First-principles data

Compound	Symmetry	Method	Absorption of a small sphere in water (400 to 700 nm) [μm²/μm³]	Absorption of a small sphere in water (700 to 1350 nm) [μm²/μm³]
La2PtCu4Ga3	P-4m2, tetragonal	r2SCAN	24	5.0
PdSiP	C2/m, monoclinic	r2SCAN	11	3.3
Heusler Co2MnGa	Fm-3m, cubic	r2SCAN	8.1	5.9
Tb4MgIr	F-43m, cubic	r2SCAN	16	5.9
NiRh3Ga2	P4/mmm	r2SCAN	13	4.1
Y4PdAl3	P4/mmm	r2SCAN	15	4.1
Pd5AgZn4	P4/mmm, tetragonal	r2SCAN	24	4.9
La2NiIn10	I4/mmm	r2SCAN	11	3.7
La4Au5Ge2	P2/m, monoclinic	r2SCAN	20	6.4
Ba2NiPaO6	Fm-3m, cubic	r2SCAN+U	1.9	19
ScRuB2	Pnma, orthorhombic	r2SCAN	13	3.7
GdCdSn2	P4/mmm, tetragonal	r2SCAN	15	3.7